Calculations on C interstitial near the nitrided SiO2/4H-SiC interface on the polar faces (2.2 Å into the amorphous SiO2 from interface 2, the C face, (000-1), of 4H-SiC against nitrided SiO2, bonded to 1 O + 1 Si at charge +2, bonded to 1 O + 2 Si at charge -2) with HSE (remark: one site in one model; its rebonding leaves an atom further out short of a bond; the defect moves or rebonds away from this site; this method missed its lab check) yield an isotropic C-13 hyperfine coupling of the atom with the most spin (charge state -1) of 65.9 MHz.